We ran r²SCAN on Sr substituting for Ti (site 2 of 2) in D024 TiPt3 [P63/mmc] (1 in 12) and found that its lattice parameter a is 5.584 Å, its unit-cell parameter c is 9.072 Å, its mean distance between the dopant and its 12 nearest neighbours is 2.909 Å and its change in cell volume per atom is 1.575 %. We ran PET-OMat-S+D3(BJ) (machine-learned potential) on neutral V_Se (site 1 of 3) in ordered GaSe0.375S0.625 [P1] (32-site supercell, all Δμ = 0 relative to the elemental phases) and found that its ΔEf is 2.55 eV. We ran PET-OMat-S (machine-learned potential) on a Zr2Sn(10-10) slab [P63/mmc] (d_slab = 8.7 Å) and found that its surface energy γ is 1.49 J/m^2. When Pb_Mo (next to 2 Cu, 8 Mo and 4 Ru) in Mo2RuCu [P4mm] (site fraction 1/16) is calculated with GGA-PBEsol, the substitution energy E_sub is 1.61 eV. We ran LDA on the (001) surface of VPd [P4/nmm] (11.9 Å film) (remark: doubtful) and found that its average DOS within approximately ±0.2 eV of the Fermi level is 1.275 states/eV per atom. We ran r²SCAN+rVV10 on a 2D form of Ni5GaSe2 [I4/mmm] (2L) and found that its average DOS within approximately ±0.2 eV of the Fermi level is 0.483 states/eV per atom. We ran r²SCAN on Ta_Sr in SrCu2O3 [Cmmm] (site fraction 1/6) and found that its substitution energy E_sub is 1.31 eV. We ran HSE on ordered Cd0.25Hg0.75Se0.5Te0.5 [R3m] and found that its computed band gap is 0.00 eV. When a neutral Te vacancy (site 1 of 5) in TiMo3Se3Te5 [P1] (24-atom cell) is calculated with r²SCAN+rVV10, the average outward movement of the atoms coordinating the defect site is -0.068 Å and the largest displacement magnitude among host-lattice atoms is 0.083 Å. We ran GGA-PBEsol on a CsSnSe3(100) slab [P-1] (d_slab = 17.7 Å) and found that its E_vac − E_VBM is 5.16 eV. We ran r²SCAN+rVV10 on the (11-20) surface of IrCo [P-6m2] (5.3 Å film) and found that its net magnetization is 1.36 Bohr magnetons per atom. We ran GGA-PBEsol on Mg_Ag in Ag2CuSbSe4 [I-42m] (site fraction 1/8) and found that its substitution energy E_sub is -2.04 eV. We ran rev-vdW-DF2 on B_C (site 3 of 5) in Nb2Si3C5 [P3m1] (site fraction 1/20) (remark: doubtful: it includes the strain energy of another functional's geometry) and found that its substitution energy E_sub is 0.85 eV. We ran r²SCAN on O_N (next to 4 Sc and 2 Y) in ordered YSc2.5Al0.5N4 [C2/m] (site fraction 1/16) and found that its substitution energy E_sub is -3.14 eV. When a diamond cubic silicon(311) slab (hydrogen-terminated film, 13.1 Å thick) is calculated with LAK, the E_vac − E_VBM is 5.13 eV. When Sc6Al2O [Fm-3m] is calculated with GGA-PBEsol, the max. Γ phonon freq. (computed cell) is 456.3 1/cm, the Poisson's ratio (Hill) is 0.240, the longitudinal sound velocity vl (polycrystalline) is 6.781 km s⁻¹, the polycrystalline shear wave velocity is 3.966 km s⁻¹ and the Debye temperature ΘD from the average sound velocity is 494.3 K.